DFT results

ScTi2O5 in C2/c, wavelength: 633, thickness: 10 by DFT (PBEsol) => CIELAB red–green component -2, CIELAB b* -6, C* (CIE L*C*h) 6, α<sub>sol</sub> (flat surface) 76 %, luminous transmittance in daylight (10 nm film) 87 %, width of the energy window where the principal components of Re ε differ in sign 0.00 eV